- diamond cubic Si, substitutional Pt impurity paired with the O interstitial, charge +1, spin 1/2, about Cs symmetry, nucleus: Si with 4 Si at 2.35 to 2.37 Å, 5.89 Å from the atom with the most spin, mean of 2 alike: HSE06 (remark: probably depends on the cell's size; the isotropic part lacks core polarization) principal ²⁹Si hyperfine value (smallest in size) -2.90 MHz, principal ²⁹Si hyperfine value (middle in size) -3.07 MHz, principal ²⁹Si hyperfine value (largest in size) -8.64 MHz
- amorphous SiO₂ with a surface OH concentration of 4.1 × 10¹⁴ cm⁻², etch step (*O)2SiF2 + H2(g) → (*O)SiHF2 + *OH (H2 breaking the Si-O back bond; once the site has reacted with 1 HF), at the Si that starts bonded to F at 1.57, F at 1.58, O at 1.60 and O at 1.61 Å, whose 1.61 Å bond breaks, 1.45 nm² cell: transition-state theory on HSE06-D3(BJ)//r²SCAN+rVV10 with a CCSD(T) cluster correction (remark: r2SCAN+rVV10 missed its lab check on barriers; one patch of a glass that a learned potential made; one site of one small amorphous model; the surface is metastable, as it has a lower form) log10 of the rate of crossing the barrier in s⁻¹ (from the gas at 1 Torr, per free site, 25 °C) -40.6, log10 of the rate of crossing the barrier in s⁻¹ (from the gas at 1 Torr, per free site, 250 °C) -21.5, log10 of the rate of crossing the barrier in s⁻¹ (from the gas at 1 Torr, per free site, 600 °C) -11.3
- InGaZnO₄ (amorphous, low density, 4.75 g/cm³), In atom (bonded to 5 O; to 6 O without the defect; 2.73 Å from the defect) at an O vacancy (charge +2; the missing O was bonded to 2 In and 1 Ga; nearest metals Ga at 1.7 Å, In at 2.5 Å, In at 2.7 Å, Zn at 3.1 Å and In at 3.4 Å): HSE06 on r²SCAN geometries (remark: such values missed their lab check, which had only other elements; a learned potential made the glass) quadrupole coupling C_Q of ¹¹⁵In 310 MHz
- (0001) GaN capped with Al₂O₃, N atom (bonded to 4 Ga at 1.94 to 1.97 Å; 1.5 Å into the GaN from the interface at the Ga face (0001) of GaN) in a stack: HSE06 ΔSCF (remark: atoms' shifts narrowly missed their lab check; one small model of the interface; the glass has partly ordered) core-level N 1s binding-energy shift (relative to the mean line inside the GaN) 0.03 eV
- gas-phase reaction Hf(CH3O)(MeCp)2(CH3) → Hf(CH3O)(MeCp)(CH3) + MeCp: ωB97M(2)//PBE0-D3(BJ) (remark: not checked against measurements) reaction enthalpy at 298 K 413.5 kJ/mol
- Sn-doped Si₃Ge (P-4m2, 3.12% of Ge sites substituted, 3.8×10²⁰ cm⁻³), ordered alloy, periodic array of neutral dopants, at the undoped r2SCAN lattice, no spin-orbit coupling: r2SCAN (remark: not checked against measurements) dopant scattering potential for electrons (rms matrix element times cell volume, between states 0.57 Å⁻¹ apart and 0.21 eV from the band edge) 2 eV Å³
- bare Ru(0001), reaction FC6H4NH2 → C6H5FN* + H* (by N-H scission), 1.01 nm² cell: r²SCAN+rVV10 Bader charge of the reacting Ru atom at the transition state 0.11 e, Bader charge of the reacting N atom at the transition state -1.11 e, Bader charge of the reacting H atom at the transition state 0.10 e
- clean Mo(110), C atom (bonded to 3 H and C; one of 2 alike) of intact adsorbed AlMe2(OiPr), coverage 0.89 per nm²: r²SCAN+rVV10 (remark: at best metastable, as a reacted form is lower) bond length C-H 1.09 Å, bond length C-C 1.51 Å, height above the adsorbate-free surface's top heavy atom 3.7 Å
- an extra Sr atom in amorphous InGaZnO4, charge +2, mean over cells: r²SCAN+rVV10 on r²SCAN geometries (remark: not checked against measurements; a learned potential made the glass) barrier to migrate 10 Å from its lowest site 3.26 eV
- dissociation of SiCl₃(O₂CH)⁺ into SiCl₃⁺ and O₂CH in the gas phase: ωB97M-V//ωB97X-D3(BJ) (remark: not checked against measurements) dissociation energy at 0 K 2.29 eV
- monoclinic HfO₂, Ag interstitial, charge +1, atom: Hf with 7 O at 2.07 to 2.24 Å and 1 Ag at 2.65 Å, 2.6 Å from the defect: HSE06 ΔSCF on r²SCAN geometries (remark: such values missed their lab check, which had only other elements; the frozen core may make Hf's shifts 10 to 20% too large) core-level Hf 4f binding-energy shift (relative to the perfect crystal) 0.31 eV
- 5-atom Rh nucleus on Rh(111) (homoepitaxy), lowest form found, unreacted with the surface: PBEsol (remark: the same calculation in r2SCAN+rVV10 missed its lab check; its magnetic state differs between methods) binding energy per atom against isolated adatoms (positive if bound) 0.79 eV, energy to detach one atom as an isolated adatom 1.26 eV, energy per atom relative to the bulk metal 0.93 eV, binding energy per atom against free atoms (positive if bound) 5.74 eV, energy to split into adsorbed clusters of 3 and 2 atoms 1.58 eV